monoclinic disilver carbonate (biaxial ε_∥ = +1.5%, (100) plane) was studied in PET-OMAD-S+D3(BJ) (machine-learned potential), where its E_strained − E_unstrained equals 2.441 meV per atom and its half-trace of the in-plane stress tensor (compression negative) equals 2.254 GPa. Within TPSS, Si4CGe3 (Amm2) is found to have a DOS near E_F (about ±0.2 eV) of 0.124 states/eV per atom. hexagonal hafnium diboride (at 8 GPa) was studied in PBE+SOC, where its DOS near E_F (about ±0.2 eV) equals 0.097 states/eV per atom. monoclinic AgBiAsI (Pm) (at 1.5 GPa) was studied in DFT (PBE), where its DOS near E_F (about ±0.2 eV) equals 0.262 states/eV per atom. Within PET-OMAD-S (machine-learned potential), InSc3AlN5 (Cm) is found to have a formation energy of -1.4 eV atom⁻¹. Within DFT (PBEsol), orthorhombic LaAu (Cmcm) (at 2 GPa) is found to have a longest center-to-vertex distance in the Au coordination polyhedron of 3.176 Å and a relative volume change of -2.534 %. monoclinic GeSi₂O₆ (C2) (-2.4% [001] uniaxial strain) was studied in PW91, where its computed lowest direct band-gap energy E_dir equals 4.448 eV. trigonal TaSiC₂ (P3m1) was studied in PET-OMAD-S (machine-learned potential), where its arithmetic mean of the Voigt and Reuss shear moduli equals 87.88 GPa, its Hill-averaged Young's modulus equals 231.3 GPa, its stiffness matrix element C11 equals 356.1 GPa, its stiffness matrix element C12 equals 116.3 GPa, its stiffness matrix element C13 equals 135.7 GPa and its stiffness matrix element C33 equals 401.1 GPa. trigonal W₂SSe₃ (P3m1) was studied in PBE+D3(BJ), where its unit-cell parameter a equals 3.245 Å, its cell length c equals 12.61 Å, its theoretical density equals 9.196 g/cm^3, its mean nearest-neighbour distance equals 2.493 Å, its minimum first-shell distance around W equals 2.419 Å and its longest center-to-vertex distance in the W coordination polyhedron equals 2.535 Å. Within DFT (PBEsol), Cd2Ta2O7 (Fd-3m) is found to have a unit-cell parameter a of 10.38 Å, a theoretical density of 8.302 g/cm^3 and a mean nearest-neighbour distance of 2.044 Å. In experiments on it, a = 10.376 Å (cubic, romeite type). hexagonal HfSeTe (P6₃mc) was studied in DFT (LDA), where its DOS near E_F (about ±0.2 eV) equals 0.305 states/eV per atom. tetragonal Pt₅TlSi (P4/mmm) (biaxial ε_∥ = +1.5%, (001) plane) was studied in PBE+rVV10L, where its DOS near E_F (about ±0.2 eV) equals 0.527 states/eV per atom. Within DFT (PBE), rhombohedral TiCu (R3̄m) is found to have a DOS near E_F (about ±0.2 eV) of 1.083 states/eV per atom and an average electron speed at the Fermi level of 3.451 10⁵ m/s. theta-aluminum(III) oxide was studied in DFT (PBE), where its computed lowest direct band-gap energy E_dir equals 4.923 eV. Measurements on Al2O3 (sapphire, R-3c) find a band gap of 9.0 eV (300 K). tetragonal BaSrZr₂O₆ (P4/mmm) (at 4.5 GPa) was studied in DFT (PBEsol), where its computed lowest direct band-gap energy E_dir equals 3.346 eV. ZnIn2Se4 (I-4) (+2.25% biaxial strain in the (001) plane) was studied in DFT (r2SCAN), where its unit-cell parameter a equals 5.878 Å, its cell length c equals 11.36 Å, its theoretical density equals 5.169 g/cm^3, its mean nearest-neighbour distance equals 2.523 Å, its minimum first-shell distance around Zn equals 2.486 Å and its longest center-to-vertex distance in the Zn coordination polyhedron equals 2.486 Å. Experimentally, unstrained ZnIn2Se4 (defect chalcopyrite, I-4) has a = 5.711, c = 11.42 Å (298 K) and a density of 5.44 g/cm³. tetragonal Mg₃ZnS₂Se₂ (I4/mmm) (+1.5% [100] uniaxial strain) was studied in DFT (PBE) (remark: doubtful: the gap is so narrow that the bands may be inverted), where its harmonic mean of the directional hole effective masses equals 0.419 mₑ. Within r2SCAN+D4, rhombohedral elemental antimony (R3̄m) (remark: doubtful) is found to have a total energy with respect to the Pm3̄m structure of -64.50 meV per atom. Within MACE-MPA-0 (machine-learned potential), LaYAl2O6 (P4/mmm) (at 7.5 GPa) is found to have an atomic volume of 10 Å³/atom. Within DFT (r2SCAN), orthorhombic GeSi₂C₂Sn (Imm2) (at 3 GPa) is found to have a unit-cell parameter a of 3.185 Å, a cell length b of 3.537 Å, a cell length c of 15.69 Å, a theoretical density of 5.101 g/cm^3, a mean nearest-neighbour distance of 2.008 Å and a minimum first-shell distance around C of 1.889 Å. Within WC, orthorhombic Pb₃HfNb₂O₉ (Cmmm) (+1% biaxial (001) strain at constant perpendicular cell length) is found to have a DOS near E_F (about ±0.4 eV) of 0.315 states/eV per atom, an E_strained − E_unstrained of 3.807 meV per atom and a half-trace of the in-plane stress tensor (compression negative) of 4.311 GPa. Within DFT (PBE), cubic perovskite lead metastannate is found to have an arithmetic mean of the Voigt and Reuss shear moduli of 79.68 GPa, a Hill-averaged Young's modulus of 201.3 GPa, a stiffness matrix element C11 of 267.1 GPa, a stiffness matrix element C12 of 78.90 GPa and a stiffness matrix element C44 of 71.31 GPa. Within PBE+U, tetragonal HoOs₂Sn₂ (I4/mmm) is found to have a net magnetization of 0.8 μ_B/atom. CaCuSe2 (P4/mmm) was studied in DFT (PBE), where its formation energy equals -0.9 eV atom⁻¹. Within revPBE, monoclinic HfTiTa₂Si₈ (Pm) (biaxial ε_∥ = -3.6%, (001) plane) is found to have a DOS near E_F (about ±0.4 eV) of 0.388 states/eV per atom. Within DFT (PBEsol), SrCdS2O8 (Amm2) is found to have a theoretical density of 4.084 g/cm^3, a mean nearest-neighbour distance of 1.638 Å, a unit-cell parameter a of 7.140 Å, a cell length b of 7.048 Å, a cell length c of 6.337 Å and an avg. NN distance at the Sr site (8 neighbors) of 2.514 Å. Within DFT (PBE), RuNiCu (Fmm2) (at 15 GPa) is found to have a longest center-to-vertex distance in the Ru coordination polyhedron of 3.031 Å and a relative volume change of -6.296 %. Within DFT (PBEsol), HfMoN2F2 (P-4m2) (remark: without LO-TO splitting) is found to have a highest phonon wavenumber at q = 0 (without LO–TO splitting) of 650 cm-1. Within PET-OMat-S (machine-learned potential), orthorhombic TaNbN₂ (Imm2) (biaxial ε_∥ = +2.4%, (001) plane) is found to have an atomic volume of 11 Å³/atom. W2GeSiO8 (Pmmm) (+2.25% shear strain between [001] and [100]) was studied in DFT (PBE), where its DOS near E_F (about ±0.4 eV) equals 0.327 states/eV per atom, its E_strained − E_unstrained equals 2.218 meV per atom and its shear stress σ_s equals 3.036 GPa. orthorhombic TaW₃ (Ama2) (+1.5% [001] uniaxial strain) was studied in EAM (force field), where its E_strained − E_unstrained equals 3.116 meV per atom and its uniaxial tensile stress (negative in compression) equals 3.935 GPa. Within SevenNet-0 (machine-learned potential), rhombohedral Zr₂NSe (R3̄m) is found to have a stiffness matrix element C44 of 61.53 GPa, an isotropic Poisson ratio (VRH) of 0.324, a polycrystalline longitudinal sound velocity of 5.820 km/s, an aggregate shear-wave velocity V_S of 2.970 km/s and a Debye temperature Θ_D from the average sound velocity of 390.9 K.